normal near-interface Si-Si bond with F introduced at the site in model 2 of the SiO2/Si(001) stack, Si side of interface 1, d = 1.9 Å; HISS (remark: one site in one model; a metastable level in HSE06; the same calculation in HSE06 missed its lab check); (+1/0) charge transition level above the Si VBM 1.26 eV